Computed values

crystal, case, method, remark, quadrupole coupling C_Q of ²H [MHz], field-gradient asymmetry η
amorphous InGaZnO_x (In/Ga/Zn molar ratio 1/4/1), "H atom (of a hydroxyl; nearest O at 0.973 and 2.01 Å; its O has Ga at 1.87 Å (which has 4 O), In at 2.24 Å (6 O), Zn at 2.49 Å (4 O)) at interstitial H (charge +1; as a hydroxyl; nearest metals Ga at 2.3 Å, Ga at 2.6 Å, In at 2.7 Å, Zn at 3.0 Å and Ga at 3.2 Å)", DFT (r2SCAN), "such values missed their lab check, which had only other elements; a learned potential made the glass", 0.270, 0.07